Simulation summary

scandium titanium germanide (ScTiGe) [I4/mmm] / r2SCAN / ρλ along the worst axis 32.4 ×10⁻¹⁶ Ω m² / transport spin polarization 50 %
Zn-Al-Sn compound Zn₂Al₂Sn [I4/mmm] / r2SCAN / ρλ along the worst axis 9.99 ×10⁻¹⁶ Ω m²
Ti3In2Ga [Cmmm] / r2SCAN / ρλ along the worst axis 50.9 ×10⁻¹⁶ Ω m²
W-Fe-Ir compound WFe₂Ir [I-4m2] / r2SCAN / ρλ along the worst axis 11.3 ×10⁻¹⁶ Ω m² / transport spin polarization -12 %
Ti-Ni-Pd-Pt compound TiNiPd₂Pt₂ [Pmc2₁] / r2SCAN / ρλ along the worst axis 30.4 ×10⁻¹⁶ Ω m² / transport spin polarization 20 %
MgAg2Zn3 [C2/m] / r2SCAN / ρλ along the worst axis 11.8 ×10⁻¹⁶ Ω m²
V-W-Cr compound V₂WCr [Immm] / r2SCAN / ρλ along the worst axis 7.26 ×10⁻¹⁶ Ω m²
rhodium indium arsenide (Rh₄InAs₃) [Imm2] / r2SCAN / ρλ along the worst axis 42.9 ×10⁻¹⁶ Ω m²
La2PdIn2 [C2/m] / r2SCAN / ρλ along the worst axis 58.0 ×10⁻¹⁶ Ω m²
MgVZn6 [P4/mmm] / r2SCAN / ρλ along the worst axis 30.2 ×10⁻¹⁶ Ω m²
Ta-V-W compound TaVW₆ [P4/mmm] / r2SCAN / ρλ along the worst axis 11.2 ×10⁻¹⁶ Ω m²
AuSb₃S [P2₁/m] / r²SCAN+rVV10 / ρλ along the worst axis 133 ×10⁻¹⁶ Ω m²